Computed values

[PET-OMat-S (machine-learned potential)] Zr₃N₂ (space group No. 166) (remark: without LO-TO splitting): maximum zone-center phonon frequency (no LO-TO splitting) = 455 1/cm
[PET-OMat-S (machine-learned potential)] alpha-SnS (space group Pnma), -2.4% biaxial strain in the (010) plane (remark: without LO-TO splitting): maximum zone-center phonon frequency (no LO-TO splitting) = 278 1/cm
[PET-OMat-S (machine-learned potential)] Mn3Ru (space group Pm-3m) (remark: without LO-TO splitting): maximum zone-center phonon frequency (no LO-TO splitting) = 243 1/cm
[optPBE-vdW] Sr₂CN₂F₂ (space group No. 164), under uniaxial strain of +1% in the [11̄00] direction (remark: without LO-TO splitting): maximum zone-center phonon frequency (no LO-TO splitting) = 2070 1/cm
[DFT (PBEsol)] InB₃P₃As (space group No. 156) (remark: without LO-TO splitting): maximum zone-center phonon frequency (no LO-TO splitting) = 767 1/cm
[DFT (r2SCAN)] WC-type zirconium monotelluride, biaxially strained by +0.8% in the (101̄0) plane (remark: without LO-TO splitting): maximum zone-center phonon frequency (no LO-TO splitting) = 200 1/cm
[DFT (PBEsol)] Cu4SnGeS6 (space group Cm) (remark: without LO-TO splitting): maximum zone-center phonon frequency (no LO-TO splitting) = 369 1/cm
[DFT (PBEsol)] Ga₃Al₂N₄P (space group No. 160), biaxially strained by +1% in the (101̄0) plane (remark: without LO-TO splitting): maximum zone-center phonon frequency (no LO-TO splitting) = 700 1/cm
[DFT (PBEsol)] TaPt₃ (space group No. 221) (remark: without LO-TO splitting): maximum zone-center phonon frequency (no LO-TO splitting) = 161 1/cm
[DFT (PBEsol)] tetrataenite (NiFe), under uniaxial strain of +3% in the [100] direction (remark: without LO-TO splitting): maximum zone-center phonon frequency (no LO-TO splitting) = 299 1/cm
[DFT (r2SCAN)] NaAg₂YCl₆ (space group No. 148) (remark: without LO-TO splitting): maximum zone-center phonon frequency (no LO-TO splitting) = 259 1/cm
[DFT (PBEsol)] Rh5Ag (space group P4/mmm), at 4 GPa (remark: without LO-TO splitting): maximum zone-center phonon frequency (no LO-TO splitting) = 249 1/cm
[DFT (PBEsol)] Ir₂PdGa₃ (space group No. 123) (remark: without LO-TO splitting): maximum zone-center phonon frequency (no LO-TO splitting) = 246 1/cm
[PET-OMat-S (machine-learned potential)] Fe₆ZnSi (space group No. 123), fixed Fe₆SnSi cell (remark: without LO-TO splitting): maximum zone-center phonon frequency (no LO-TO splitting) = 303 1/cm
[DFT (PBEsol)] BaSWO6 (space group P3) (remark: without LO-TO splitting): maximum zone-center phonon frequency (no LO-TO splitting) = 977 1/cm
[DFT (r2SCAN)] rhenium diboride (ReB₂) (space group No. 166) (remark: without LO-TO splitting): maximum zone-center phonon frequency (no LO-TO splitting) = 880 1/cm